Calculated properties

Q: What does HSE06 ΔSCF on r2SCAN+rVV10 geometries give for a surface O atom (bonded to Si, and to Mo of the adsorbate; 0.4 Å below the adsorbate-free surface's top heavy atom) beside the adsorbed product of the step O-Mo(NMe2)3* + H2O → O-Mo(NMe2)2(OH)* + HNMe2 (earlier: Mo(NMe2)4 binds at O-H and loses NMe2 as HNMe2) on α-cristobalite SiO2(101) with 4.9 single silanols per nm² (coverage 0.61 per nm²) (remark: its lab check passed, but had no case like this; not fully relaxed in its magnetic state; the product may have lower forms)?
A: The core-level O 1s binding energy (from the vacuum level of the adsorbate-free surface, calibrated to one measured line) is 536.61 eV and the core-level O 1s binding-energy shift (relative to the substrate's own line) is -1.34 eV.

Q: What does HSE06 ΔSCF on r2SCAN+rVV10 geometries give for a surface O atom (bonded to H and Hf, and to Si of the adsorbate; 0.2 Å above the adsorbate-free surface's top heavy atom) beside intact adsorbed SiH2 on hydroxylated monoclinic HfO2(-111), with 2.3 terminal OH and 2.3 bridging OH per nm² (coverage 0.76 per nm²) (remark: its lab check passed, but had no case like this)?
A: The core-level O 1s binding energy (from the vacuum level of the adsorbate-free surface, calibrated to one measured line) is 537.78 eV and the core-level O 1s binding-energy shift (relative to the substrate's own line) is 2.59 eV.